Computed values

Q: What does DFT (r2SCAN) give for hexagonal ScSn2YZn2 (P6_3/mmc)?
A: The worst-axis resistivity scaling figure of merit ρ_0 × λ is 75.7 ×10⁻¹⁶ Ω m².

Task: estimate the DFT (r2SCAN) result for tetragonal MgNi6V (P4/mmm).
Answer: unscreened intraband plasma energy 2.55 eV, minimum unscreened ħω_p over polarizations 2.02 eV, position of the lowest plasmon resonance 11.03 eV, plasmonic figure of merit −ε′/ε″ at 633 nm 0.40, solar absorptance at zero transmittance 32 % and visible light transmittance of a 10 nm film 11 %

Q: What does r2SCAN+rVV10 give for C16H26O2S2 (P-1)?
A: The magnitude of the S quadrupole coupling constant is 29.6 MHz and the highest nuclear quadrupole resonance frequency of sulfur is 15.0 MHz.

Q: What does r2SCAN+rVV10 give for monoclinic C4H10Cl4NbS2 (P2_1)?
A: The minimum C–H interatomic distance is 1.09 Å, the minimum C–S interatomic distance is 1.80 Å and the minimum Nb–Cl interatomic distance is 2.34 Å.